Calculations on the reaction Hf-O + H2O → Hf-OH + H-O of one molecule with one Hf-O bond in a-HfSiO4 (scission of one typical 1.98 Å bond, first shell of attacked Hf: 6 O, of departing O: 1 Si + 1 Hf, O-centered angle involving this bond 134°) with transition-state theory on r2SCAN+rVV10 (remark: not checked against measurements; a learned potential made the glass; other bonds change too; may be several orders of magnitude too high; the search is unsure in glasses with a metal; the attacked bond doesn't fully break; no tunnelling or back reaction) yield a common logarithm of the rate per bond in s⁻¹ at sorption equilibrium with 1 bar of gas at 25 °C of -15.4.
Calculations on the reaction Si-O + H2O → Si-OH + H-O of one molecule with one Si-O bond in amorphous La2Si2O7 (at one 1.64 Å bond picked as typical, with the attacked Si bonded to 4 O, and the leaving O to 1 Si and 2 La at angles of 95° and 118° to the bond) with transition-state theory on r2SCAN+rVV10 (remark: not checked against measurements; a learned potential made the glass; other bonds change too; the search is unsure in glasses with a metal; the highest of 3 saddles; rough, as the saddle's unstable mode wasn't resolved; a higher saddle may lie on the way; no tunnelling or back reaction) yield a common logarithm of the rate per bond in s⁻¹ at sorption equilibrium with 1 bar of gas at 400 °C of -4.3 and a common logarithm of the rate per bond in s⁻¹ at sorption equilibrium with 1 bar of gas at 900 °C of -0.3.
Calculations on the reaction Si-O + NH3 → Si-NH2 + H-O of one molecule with one Si-O bond in a-MgSiO3 (at one 1.56 Å bond picked for a low transition state and for a low product, with the attacked Si bonded to 4 O, and the leaving O to 1 Si and 1 Mg at an angle of 135° to the bond) with transition-state theory on r2SCAN+rVV10 (remark: not checked against measurements; a learned potential made the glass; other bonds change too; may be several orders of magnitude too high; the search is unsure in glasses with a metal; the attacked bond doesn't fully break; a higher saddle may lie on the way; no tunnelling or back reaction) yield a common logarithm of the rate per bond in s⁻¹ at sorption equilibrium with 1 bar of gas at 25 °C of -11.6.
With transition-state theory on r2SCAN+rVV10, we obtain for the reaction Si-N + HBr → Si-Br + H-N of one molecule with one Si-N bond in hydrogenated amorphous silicon carbonitride (SiCN:H) with 39% H (modelled as Si36N22C28H54) (at one 1.77 Å bond picked as typical, with the attacked Si bonded to 1 N and 3 C, and the leaving N to 3 Si at angles of 113° and 119° to the bond) (remark: not checked against measurements; the glass is a bond-switching model; may be several orders of magnitude too high; the highest of 2 saddles; rough, as the saddle's unstable mode wasn't resolved; no tunnelling or back reaction) a common logarithm of the rate per bond in s⁻¹ at sorption equilibrium with 1 bar of gas at 25 °C of -14.5.
With transition-state theory on r2SCAN+rVV10, we obtain for the reaction Si-N + H2O → Si-OH + H-N of one molecule with one Si-N bond in a-Hf2Si2O5N2 (for a single 1.69 Å bond selected for its low transition-state energy, attacked Si coordinated by 3 O and 1 N, leaving N by 1 Si and 3 Hf at 95°, 97° and 138° to that bond) (remark: not checked against measurements; a learned potential made the glass; other bonds change too; the search is unsure in glasses with a metal; the attacked bond doesn't fully break; no tunnelling or back reaction) a common logarithm of the rate per bond in s⁻¹ at sorption equilibrium with 1 bar of gas at 400 °C of 4.7 and a common logarithm of the rate per bond in s⁻¹ at sorption equilibrium with 1 bar of gas at 900 °C of 4.9.
Calculations on the reaction Al-O + H2O → Al-OH + H-O of one molecule with one Al-O bond in amorphous Al2SiO5 (at one 1.87 Å bond picked as typical, with the attacked Al bonded to 5 O, and the leaving O to 4 Al at angles of 84°, 123° and 138° to the bond) with transition-state theory on r2SCAN+rVV10 (remark: not checked against measurements; a learned potential made the glass; other bonds change too; may be several orders of magnitude too high; the search is unsure in glasses with a metal; the highest of 2 saddles; no tunnelling or back reaction) yield a common logarithm of the rate per bond in s⁻¹ at sorption equilibrium with 1 bar of gas at 25 °C of -24.9.
Calculations on the reaction Al-O + NH3 → Al-NH2 + H-O of one molecule with one Al-O bond in amorphous Al2O3 (at one 1.91 Å bond picked as typical, with the attacked Al bonded to 5 O, and the leaving O to 4 Al at angles of 91°, 92° and 156° to the bond) with transition-state theory on r2SCAN+rVV10 (remark: not checked against measurements; a learned potential made the glass; other bonds change too; the search is unsure in glasses with a metal; rough, as the saddle's unstable mode wasn't resolved; the attacked bond doesn't fully break; no tunnelling or back reaction) yield a common logarithm of the rate per bond in s⁻¹ at sorption equilibrium with 1 bar of gas at 400 °C of -14.1 and a common logarithm of the rate per bond in s⁻¹ at sorption equilibrium with 1 bar of gas at 900 °C of -6.2.
With transition-state theory on r2SCAN+rVV10, we obtain for the reaction Si-H + HF → Si-F + H2 of one molecule with one Si-H bond in H12Si108 model of a-Si:H with 10% H (at one representative 1.5 Å bond, attacked Si with bond lengths Si–H 1.50 Å and Si–Si 2.30, 2.30 and 2.36 Å, leaving H bonded to 1 Si) (remark: not checked against measurements; a learned potential made the glass; some cells of the glass have a lower form; no tunnelling or back reaction) a common logarithm of the rate per bond in s⁻¹ at sorption equilibrium with 1 bar of gas at 400 °C of -2.5 and a common logarithm of the rate per bond in s⁻¹ at sorption equilibrium with 1 bar of gas at 900 °C of 1.3.
With transition-state theory on r2SCAN+rVV10, we obtain for the reaction Zr-O + NH3 → Zr-NH2 + H-O of one molecule with one Zr-O bond in a-ZrO2 (for one 2.03 Å Zr–O bond chosen for its low-energy transition state, attacked Zr coordinated by 7 O, leaving O by 3 Zr, Zr–O–Zr angles 106° and 110° to that bond) (remark: not checked against measurements; a learned potential made the glass; other bonds change too; may be several orders of magnitude too high; the search is unsure in glasses with a metal; the attacked bond doesn't fully break; no tunnelling or back reaction) a common logarithm of the rate per bond in s⁻¹ at sorption equilibrium with 1 bar of gas at 25 °C of 1.3.
Calculations on the reaction P=O + H2O → P(OH)-OH of one molecule with one P=O bond in borophosphosilicate glass (Si28B6P4O75, B:P:Si = 3:2:14) (one site chosen for a low-lying TS, bond length 1.45 Å, attacked P neighbors: 4 O, double-bond O neighbors: 1 P) with transition-state theory on r2SCAN+rVV10 (remark: not checked against measurements; the glass is a bond-switching model; other bonds change too; may be several orders of magnitude too high; the highest of 2 saddles; rough, as the saddle's unstable mode wasn't resolved; a higher saddle may lie on the way; no tunnelling or back reaction) yield a common logarithm of the rate per bond in s⁻¹ at sorption equilibrium with 1 bar of gas at 25 °C of -7.4.
With transition-state theory on r2SCAN+rVV10, we obtain for the reaction Ga-O + H2O → Ga-OH + H-O of one molecule with one Ga-O bond in amorphous Ga2O3 (at one 1.84 Å bond picked as typical, with the attacked Ga bonded to 5 O, and the leaving O to 3 Ga at angles of 99° and 129° to the bond) (remark: not checked against measurements; a learned potential made the glass; other bonds change too; may be several orders of magnitude too high; the search is unsure in glasses with a metal; the attacked bond doesn't fully break; no tunnelling or back reaction) a common logarithm of the rate per bond in s⁻¹ at sorption equilibrium with 1 bar of gas at 25 °C of -16.6.
Calculations on the reaction Si-O + HF → Si-F + H-O of one molecule with one Si-O bond in a-Zn2SiO4 (at a representative 1.63 Å Si–O bond, with the attacked Si coordinated by 4 O, and the leaving O by 1 Si and 2 Zn at 122° and 129° to that bond) with transition-state theory on r2SCAN+rVV10 (remark: not checked against measurements; a learned potential made the glass; other bonds change too; the search is unsure in glasses with a metal; rough, as the saddle's unstable mode wasn't resolved; a higher saddle may lie on the way; no tunnelling or back reaction) yield a common logarithm of the rate per bond in s⁻¹ at sorption equilibrium with 1 bar of gas at 400 °C of -5.1 and a common logarithm of the rate per bond in s⁻¹ at sorption equilibrium with 1 bar of gas at 900 °C of -0.8.
Calculations on the reaction Si-N + NH3 → Si-NH2 + H-N of one molecule with one Si-N bond in a-Si4O5N2 (one representative 1.71 Å bond, attacked Si coordinated by 1 O and 3 N, leaving N by 3 Si at 113° and 119° to that bond) with transition-state theory on r2SCAN+rVV10 (remark: not checked against measurements; a learned potential made the glass; other bonds change too; may be several orders of magnitude too high; the attacked bond doesn't fully break; no tunnelling or back reaction) yield a common logarithm of the rate per bond in s⁻¹ at sorption equilibrium with 1 bar of gas at 25 °C of -29.0.
With transition-state theory on r2SCAN+rVV10, we obtain for the reaction Nb-O + H2O → Nb-OH + H-O of one molecule with one Nb-O bond in amorphous Nb2O5 (at one 1.91 Å bond picked as typical, with the attacked Nb bonded to 5 O, and the leaving O to 2 Nb at an angle of 151° to the bond) (remark: not checked against measurements; a learned potential made the glass; other bonds change too; the search is unsure in glasses with a metal; the attacked bond doesn't fully break; no tunnelling or back reaction) a common logarithm of the rate per bond in s⁻¹ at sorption equilibrium with 1 bar of gas at 400 °C of 1.7 and a common logarithm of the rate per bond in s⁻¹ at sorption equilibrium with 1 bar of gas at 900 °C of 3.2.
Calculations on the reaction Hf-O + NH3 → Hf-NH2 + H-O of one molecule with one Hf-O bond in a-HfO2 (for one representative 2.25 Å Hf–O bond, attacked Hf coordinated by 6 O, leaving O by 3 Hf, at 106° and 140° to the breaking bond) with transition-state theory on r2SCAN+rVV10 (remark: not checked against measurements; a learned potential made the glass; other bonds change too; the search is unsure in glasses with a metal; the attacked bond doesn't fully break; no tunnelling or back reaction) yield a common logarithm of the rate per bond in s⁻¹ at sorption equilibrium with 1 bar of gas at 400 °C of -14.0 and a common logarithm of the rate per bond in s⁻¹ at sorption equilibrium with 1 bar of gas at 900 °C of -6.2.
With transition-state theory on r2SCAN+rVV10, we obtain for the reaction Ta-O + H2O → Ta-OH + H-O of one molecule with one Ta-O bond in a-Ta2O5 (breaking one 2.06 Å bond, chosen for its low saddle-point energy, between an attacked Ta with 5 O ligands and a leaving O linking 2 Ta at an angle of 139°) (remark: not checked against measurements; a learned potential made the glass; other bonds change too; the search is unsure in glasses with a metal; the attacked bond doesn't fully break; no tunnelling or back reaction) a common logarithm of the rate per bond in s⁻¹ at sorption equilibrium with 1 bar of gas at 400 °C of 8.1 and a common logarithm of the rate per bond in s⁻¹ at sorption equilibrium with 1 bar of gas at 900 °C of 6.8.